Simulation summary

At the r²SCAN level, the (20-1) surface of Bi2O2(SO4) (space group C2/c) (ending in O over 2 O) shows a surface energy γ of 0.51 J m-2.
At the r²SCAN level, the Sr2PtHfO6(010) surface (space group No. 14) (terminated by 2 O over Sr2PtHfO2) shows a surface energy γ of 1.69 J m-2.
According to r²SCAN, the (100) surface of MgPtSi (space group Pnma) (ending in half a plane of Mg over half a plane of Mg and Pt) has a surface energy γ of 1.14 J m-2.
According to r²SCAN, the layered perovskite distrontium ruthenate(101) surface (terminated by a half-occupied layer of O over Sr) has a surface energy γ of 1.31 J m-2.
According to r²SCAN, the PdGeF6(01-12) surface (space group No. 148) (terminated by F over 2 F) has a surface energy γ of 0.42 J m-2.
At the r²SCAN level, the HfGe(110) surface (space group No. 225) (terminated by HfGe over HfGe) shows a surface energy γ of 2.02 J m-2.
At the r²SCAN level, the (100) surface of BaAuGa (space group P213) (ending in Au over Ba) shows a surface energy γ of 0.77 J m-2.
At the r²SCAN level, the (0001) surface of Ba2SrTeO6 (space group R-3) (ending in half a plane of Sr over Ba) shows a surface energy γ of 1.08 J m-2.
According to r²SCAN, the Sr5Cu2O8(110) surface (space group No. 139) (terminated by a half-occupied layer of Sr over 4 O) (remark: The ionisation energy lies outside the usual range, so it may be wrong) has a surface energy γ of 1.21 J m-2.
At the r²SCAN level, the CuCdVO4(100) surface (space group No. 63) (terminated by O over CuCdVO2) shows a surface energy γ of 0.67 J m-2.
At the r²SCAN level, the LaFe2Ge2(001) surface (space group No. 139) (terminated by a half-occupied layer of La over Ge) shows a surface energy γ of 1.33 J m-2.
At the r2SCAN+U level, the SrVO3(11-1) surface (space group No. 11) (terminated by O over 2 O) shows a surface energy γ of 0.60 J m-2.
According to r²SCAN, the La2AuSn2(001) surface (space group No. 12) (terminated by La over Sn) has a surface energy γ of 0.80 J m-2.
At the r²SCAN level, the (100) surface of Ga2AlN3 (space group Imm2) (ending in Ga2AlN3 over Ga2AlN3) shows a surface energy γ of 2.20 J m-2.
At the r²SCAN level, the Ho3Ag4Sn4(121) surface (space group No. 71) (terminated by Ag over Sn) shows a surface energy γ of 0.95 J m-2.
At the r2SCAN+rVV10 level, the Sb4S3(0001) surface (space group No. 166) (terminated by S over Sb) shows a surface energy γ of 0.15 J m-2.
At the r²SCAN level, the LaAl12O19(10-10) surface (space group No. 186) (terminated by La (out of LaAl6O2) over O, a half-occupied layer of O, Al6O2 (out of LaAl6O2) and 2 O) shows a surface energy γ of 1.06 J m-2.
At the r²SCAN level, the Sc3IrC4(112) surface (space group No. 71) (terminated by C over Sc) shows a surface energy γ of 1.60 J m-2.
At the r2SCAN+rVV10 level, the KCeSiS4(010) surface (space group No. 11) (terminated by a half-occupied layer of S over KCeSiS2) shows a surface energy γ of 0.41 J m-2.
At the r²SCAN level, the La6Mg5Ga(100) surface (space group No. 65) (terminated by La6Mg5Ga over La6Mg5Ga) shows a surface energy γ of 0.83 J m-2.
According to r²SCAN, the (001) surface of Sm5Ir2 (space group C2/c) (ending in SmIr over Sm) has a surface energy γ of 1.16 J m-2.
At the r²SCAN level, the AgOF(11-1) surface (space group No. 2) (terminated by AgOF over AgOF) shows a surface energy γ of 0.24 J m-2.
According to r²SCAN, the (110) surface of VMnFeSi (space group F-43m) (ending in VMnFeSi over VMnFeSi) has a surface energy γ of 3.22 J m-2.
At the r²SCAN level, the (100) surface of FePt2Zn (space group P4/mmm) (ending in half a plane of FeZn over 2 Pt) shows a surface energy γ of 2.05 J m-2.